First-principles data

TaIrCoZn in F-43m, No. 216 / PBEsol+DMFT / highest long-lived on-site d-electron moment in the paramagnetic (PM) phase 0.627 Bohr magnetons / largest instantaneous d-shell moment m<sub>inst</sub> 1.496 Bohr magnetons / mass enhancement factor 1.925